Calculated properties

| formula | symmetry | system | functional | remark | result | measured |
|---|---|---|---|---|---|---|
| CaHgO2 | P63/mmc | - | DFT-LDA | - | hole mass (harmonic mean over directions) 1.149 m_e | - |
| TaWReS6 | Cm | - | vdW-DF2 | - | hole mass (harmonic mean over directions) 0.868 m_e | - |
| CoRh3As4P4 | P1 | - | r²SCAN | - | hole mass (harmonic mean over directions) 0.261 m_e; median energy of the optical transitions 3.004 eV; energy of mixing from RhAsP and CoAsP in the P21/c structure 15.32 meV/atom | - |
| CdAg2SiTe4 | I-42m | - | r²SCAN | - | hole mass (harmonic mean over directions) 0.201 m_e | - |
| Co2Cs4SeS3F2 | Cm | - | r²SCAN | doubtful | hole mass (harmonic mean over directions) 1.956 m_e | - |
| rhombohedral Bi2Te3 | R-3m | - | r2SCAN+D3(BJ) | - | hole mass (harmonic mean over directions) 0.165 m_e | hole mass 0.21 m_e (300 K) |
| CaLaCuTe3 | P21/m | - | TM | doubtful | hole mass (harmonic mean over directions) 0.623 m_e | - |
| Au3AgCa2Ge2S4Se4 | P2 | - | PBEsol+D3(BJ) | - | hole mass (harmonic mean over directions) 0.649 m_e | - |
| Cs2ZnSi | Cmcm | - | r²SCAN | - | hole mass (harmonic mean over directions) 0.623 m_e | - |
| BiSb3S2Se2Te2 | Pm | - | r2SCAN+D3(BJ) | doubtful: the gap is so narrow that the bands may be inverted | hole mass (harmonic mean over directions) 0.287 m_e | - |
| Al2Ga3P3Sb2 | Imm2 | - | GGA-PBEsol | - | hole mass (harmonic mean over directions) 0.178 m_e | - |
| Pb4Cd2Se5Te | P-3m1 | - | rVV10 | doubtful: the gap is so narrow that the bands may be inverted | hole mass (harmonic mean over directions) 0.199 m_e | - |
| PbMgTeSe | P-1 | - | GGA-PBEsol | - | hole mass (harmonic mean over directions) 1.148 m_e | - |
| Ca6Si2NF | Fm-3m | - | r²SCAN | - | hole mass (harmonic mean over directions) 0.111 m_e; median energy of the optical transitions 2.464 eV | - |
| Ca4Ag2BiSbS8 | C2/m | - | GGA-PBEsol | - | hole mass (harmonic mean over directions) 0.493 m_e | - |
| Rb2CuAuI2Br4 | Fmmm | - | r²SCAN | - | hole mass (harmonic mean over directions) 0.268 m_e | - |
| PbAgI3 | Cmc21 | isolated sheet, 1 layer | rev-vdW-DF2 | doubtful: the result may have an error that comes from the set-up or the analysis | hole mass (harmonic mean over directions) 0.981 m_e | - |
| Mo4BiY3N12 | C2 | - | r²SCAN | - | hole mass (harmonic mean over directions) 1.613 m_e; median energy of the optical transitions 4.791 eV; energy of mixing from YMoN3 and BiMoN3 in the C2/c structure 14.45 meV/atom | - |
| LaY3O6 | R-3 | - | GGA-PBEsol | - | hole mass (harmonic mean over directions) 1.835 m_e | - |
| BeK2GeCl6 | R3 | - | optB86b-vdW | - | hole mass (harmonic mean over directions) 4.465 m_e | - |
| InMnF3 | C2/m | - | GGA-PBEsol | not the ground state; doubtful: it relaxed to a cell whose proportions differ from the given one's by over 8% | hole mass (harmonic mean over directions) 1.857 m_e; largest spin moment on one atom 4.265 μB | - |
| AlCd2CuS4 | I-4 | - | TASK | - | hole mass (harmonic mean over directions) 1.002 m_e | - |
| PbSrHfS4 | Cmmm | - | HSE | doubtful | hole mass (harmonic mean over directions) 0.923 m_e | - |
| AlIn2ScN4 | I-4 | - | r2SCAN+D3(BJ) | doubtful | hole mass (harmonic mean over directions) 3.761 m_e | - |